Simulation summary

| crystal | space group | system | theory | remark | result | measured |
|---|---|---|---|---|---|---|
| MnFeIn4O8 | No. 216 | - | PBE | not the ground state | calculated band gap Eg 0.00 eV | - |
| BiCu | No. 194 | neutral Bi_{Cu} defect, supercell of 32 atoms | r2SCAN | - | DOS near EF (about ±0.4 eV) 0.424 states/eV per atom | - |
| YInTeSe | R3m | (11-20) surface, 6.3 Å film | LDA | doubtful: it includes the strain energy of another functional's geometry | surface energy 0.72 J/m² | - |
| 4H-ZnS | P63mc | (11-20) surface, 9.5 Å film | PBEsol | - | electron affinity 3.57 eV | ZnS (cubic, F-43m): electron affinity 3.9 eV (298 K) |